DFT results

Pb2SbTaO6 (Pmm2); rev-vdW-DF2; average volume per atom 16.3 Å^3/atom